* tin diselenide, 2D form, +6% equibiaxial in-plane strain: DFT-r2SCAN ionization energy 6.7 eV
* tungsten molybdenum sulfide (WMoS4), 2D form: HSE06@PBE ionization energy 6.0 eV
* boron antimonide, 2D form, +1% equibiaxial in-plane strain: DFT-PBE ionization energy 4.7 eV
* ScBCO, sheet: DFT-PBEsol (remark: doubtful) ionization energy 4.6 eV
* indium monosulfide, 2D form: HSE06@PBE ionization energy 6.9 eV
* WSSe, 2D form: DFT (LDA) (remark: doubtful) ionization energy 6.0 eV
* In6TeSSe4, 2D form, uniaxial strain εyy = +3.2%, y in-plane and ⊥ shortest lattice vector: HSE06@PBE (remark: doubtful) ionization energy 6.2 eV
* Pb2SSe, 2D form: DFT-HSE06 (remark: doubtful) ionization energy 4.5 eV
* GeInSbTe4, sheet: DFT-PBEsol (remark: doubtful) ionization energy 5.0 eV
* tungsten diselenide, 2D form: DFT-PBE ionization energy 5.1 eV
* gallium selenide, 2D form, in the GaS lattice: HSE06@PBE ionization energy 6.2 eV
* platinum ditelluride, 2D form, uniaxially strained by +2.25% along a shortest lattice vector: DFT-r2SCAN ionization energy 4.9 eV
* Bi2Sc2Se3TeS2, 2D form: DFT-PBEsol (remark: doubtful) ionization energy 5.9 eV
* GaTe, sheet, +1% biaxial strain in its plane: DFT-r2SCAN ionization energy 5.3 eV
* ZrPtS2Se2, 2D form: DFT-r2SCAN (remark: doubtful) ionization energy 6.1 eV
* TiSSe, 2D form, in the SnSSe lattice: DFT-PBEsol (remark: doubtful) ionization energy 5.7 eV
* SnGeS4, sheet, -1% uniaxial strain in its plane, at right angles to a shortest lattice vector: WC ionization energy 6.9 eV
* Al5InTe3Se3, sheet, +4% biaxial strain in its plane: DFT-r2SCAN (remark: doubtful) ionization energy 5.4 eV
* tin monoxide, 2D form, uniaxially strained by +3% along a shortest lattice vector: MS2 ionization energy 5.7 eV
* Sn2S3Se, 2D form: DFT-PBEsol (remark: doubtful) ionization energy 5.9 eV
* Ga6TeSe2S3, 2D form, uniaxially strained by +0.8% along a shortest lattice vector: HSE06@PBE (remark: doubtful) ionization energy 6.5 eV
* Hf6S10TeSe, 2D form, +3% equibiaxial in-plane strain: PW91 ionization energy 6.2 eV
* hafnium titanium selenide (Hf3TiSe8), 2D form, uniaxial strain εyy = +1%, y in-plane and ⊥ shortest lattice vector: rev-vdW-DF2 ionization energy 5.6 eV
* Bi2In2As3Br3, 2D form: vdW-DF-cx (remark: doubtful) ionization energy 5.6 eV